First-principles data

1. Sr2CaSnO (P4/mmm): DFT (PBEsol) (remark: doubtful: the cell and its end members may not have kept one structure) excess enthalpy over a mechanical mixture of Pm-3m Ca3SnO and Pm-3m Sr3SnO 19.71 meV per atom